Q: What does HSE06 (relaxed in HSE06) give for nitrogen incorporated in place of oxygen in a low-density amorphous InGaZnO$_4$ network (mass density 5.24 g/cm³) (O site originally coordinated by Ga (1.83 Å), Zn (1.98 Å) and In (2.05 Å), E$_F$ at the CBM, referenced to ½N$_2$ and ½O$_2$) (remark: a learned potential made the glass; not checked against measurements, and a related check on crystals missed; one site in one model)?
A: The formation energy (charge +1) is 6.55 eV, the formation energy (charge 0) is 4.60 eV and the formation energy (charge -1) is 3.61 eV.

Task: estimate the r2SCAN result for one added water molecule (whole or as two hydroxyls) in amorphous In-Zn oxide (In:Zn = 1:1) (at a site beside a void where it rests at charge 0 as two hydroxyls, with O bonded to Zn at 1.98 Å, Zn at 2.08 Å, In at 2.32 Å, and O bonded to Zn at 2.03 Å, Zn at 2.03 Å, In at 2.24 Å, Fermi level at the conduction band minimum, against water vapour) (remark: a learned potential made the glass; not checked against measurements, and a related check on crystals missed; without dispersion; one site in one model; includes a lasting rearrangement of the glass).
Answer: formation energy (charge 0) -1.80 eV

Task: estimate the r²SCAN+rVV10//rev-vdW-DF2 result for CH$_2$OH on Cl-precovered Rh(111) (7.0 Cl/nm²) (periodic surface cell of 1.01 square nanometres) (remark: the same calculation in rev-vdW-DF2 missed its lab check on clean surfaces; the slab's lower magnetic state isn't used).
Answer: formation energy (against CH4(g), H2O(g) and H2(g)) 1.46 eV and change in adsorption energy from the clean surface (positive if weaker) 0.59 eV

Task: estimate the optB88-vdW//rev-vdW-DF2 result for NH2NH adsorbed on Ru(0001) precovered with 1.3 (EtCp) per nm² (1.59 nm² cell) (remark: the same calculation in rev-vdW-DF2 missed its lab check on clean surfaces).
Answer: formation energy (against NH3(g) and H2(g)) 0.29 eV

Task: estimate the r²SCAN+rVV10//rev-vdW-DF2 result for the CH$_2$C(C)O/Mo(321) adsorption system (remark: the same calculation in rev-vdW-DF2 missed its lab check).
Answer: formation energy (against CH4(g), H2O(g) and H2(g)) 1.95 eV

Task: estimate the rev-vdW-DF2 result for the CH$_3$NCH/Ir(111) adsorption system (remark: this method missed its lab check).
Answer: formation energy (against CH4(g), NH3(g) and H2(g)) 1.37 eV

Q: What does RPBE on r²SCAN geometries give for the point defect $\mathrm{V_{Si}}^{0}$ in molybdenum disilicide (I4/mmm, No. 139) (rich conditions defined by equilibrium with the elemental solids or by vacancy formation energies falling to zero, other intermetallic or compound phases disregarded) (remark: not checked against measurements; may not be converged with the cell's size)?
A: The formation energy (Mo-rich) is 1.46 eV and the formation energy (Si-rich) is 2.15 eV.

Task: estimate the r²SCAN+rVV10//rev-vdW-DF2 result for a CH$_2$CCHC(CH$_2$)O surface species on NiSi(010) with Ni and Si in the outermost layer (axis lengths b < a < c) (remark: the same calculation in rev-vdW-DF2 missed its lab check).
Answer: formation energy (against CH4(g), H2O(g) and H2(g)) 4.31 eV

Task: estimate the HISS result for missing O atom near the interface of an Al$_2$O$_3$ film on GaN(0001) (depth 1.1 Å in a-Al$_2$O$_3$ from interface 2 with the N face (000-1) of GaN, site with 3 Al neighbours, E$_F$ = E$_V$(GaN), referenced to isolated O$_2$ molecules) (remark: one site in one model; the defect moves or rebonds away from this site; not converged with the cell's size; not checked against measurements).
Answer: formation energy (charge -2) 15.17 eV

Q: What does r²SCAN+rVV10//rev-vdW-DF2 give for SiHOC(CH3)(CHC(CH3)(O)) adsorbed on Sc/Si-terminated ScSi(010) (axes c < a < b) (remark: the same calculation in rev-vdW-DF2 missed its lab check; the program warned about an electronic state)?
A: The formation energy (against CH4(g), H2O(g), SiH4(g) and H2(g)) is 2.62 eV.

Q: What does rev-vdW-DF2 give for CH3NC(CH3)NCH adsorbed on Al/Rh-terminated RhAl(110) (remark: this method missed its lab check)?
A: The formation energy (against CH4(g), NH3(g) and H2(g)) is 4.16 eV.

Q: What does optB88-vdW//rev-vdW-DF2 give for SiH$_2$SiH$_2$ adsorbed on C54-TiSi$_2$(111) with Si termination (remark: the same calculation in rev-vdW-DF2 missed its lab check)?
A: The formation energy (against SiH4(g) and H2(g)) is -0.42 eV.

Q: What does r²SCAN+rVV10//rev-vdW-DF2 give for SiH(ads) on TaSi$_2$(10-12) with Si termination (remark: the same calculation in rev-vdW-DF2 missed its lab check)?
A: The formation energy (against SiH4(g) and H2(g)) is -0.73 eV.

Task: estimate the RPBE//rev-vdW-DF2 result for the CH$_3$CH(C)NCHC/Ni(111) adsorption system (remark: the same calculation in rev-vdW-DF2 missed its lab check).
Answer: formation energy (against CH4(g), NH3(g) and H2(g)) 7.64 eV

Task: estimate the HISS result for hydrogen-occupied oxygen vacancy (one H) in a-In-Ga-Zn-O, metal atomic ratio In:Ga:Zn = 10:1:1 (site-averaged, Fermi level at the conduction band minimum (n-type limit), ½O$_2$ and ½H$_2$ references) (remark: a learned potential made the glass; not checked against measurements).
Answer: formation energy (charge +1) 3.28 eV

Task: estimate the rev-vdW-DF2 result for Co(tmeda) adsorbed on Co/Si-terminated CoSi(100) (tmeda: tetramethylethylenediamine) (remark: this method missed its lab check).
Answer: formation energy (against Co(s), CH4(g), NH3(g) and H2(g)) 4.52 eV